rev-vdW-DF2 run on Sb_Co in CoAl(110) (Al/Co-terminated, site depth 2.1 Å) (remark: this method missed its lab check on pure metals; metastable, as a structure with a displaced host atom lies over 1 eV lower) finished: substitution energy of Sb for Co (Sb referenced to gas-phase SbH3 minus 3/2 H2, Co to ferromagnetic bulk Co) = 1.62 eV, E_seg (vs. equivalent site 4.1 Å deep, negative when this site is preferred) = -1.47 eV
rev-vdW-DF2 run on AlH(CH3)2Cl(ads) + TiCl3(ads) → Ti(CH3)Cl3(ads) + AlH(CH3)Cl(ads) on Al-terminated γ-TiAl(110) (remark: this method puts whole depositions too far uphill; a bond is so stretched that an adsorbate may be little more than its pieces) finished: Δ_rE for separately adsorbed species = -0.42 eV
PBE0-D3(BJ)//ωB97X-D3(BJ) run on gas-phase dissociation Ru(allyl)Br(CO) → Ru(allyl)(CO) + Br (remark: not checked against measurements) finished: dissociation energy at 0 K = 3.47 eV
detailed balance with unit sticking on RPBE//rev-vdW-DF2 run on H2 adsorbed on Rh(111) (remark: the same calculation in rev-vdW-DF2 missed its lab check on binding energies) finished: log10 of the rate constant for desorption in s⁻¹ at 200 °C = 12.0, log10 of the rate constant for desorption in s⁻¹ at 300 °C = 12.3, log10 of the rate constant for desorption in s⁻¹ at 400 °C = 12.6